- one HF molecule + free-standing holey graphene (six-atom ring vacancy, 6 rim atoms each decorated with a single H): transition-state theory on r2SCAN+rVV10 (remark: not checked against measurements; rough, by a factor of ten or more; no tunnelling) log10 k (through-sheet barrier-crossing rate k in s⁻¹ per opening, from gas at 1 bar, 25 °C) -6.5, log10 of the pre-exponential factor in s⁻¹ for permeation per pore from the gas at 1 bar and 25 °C 4.5, log10 k (through-sheet barrier-crossing rate k in s⁻¹ per opening, from gas at 1 bar, 400 °C) 0.2, log10 of the pre-exponential factor in s⁻¹ for permeation per pore from the gas at 1 bar and 400 °C 5.0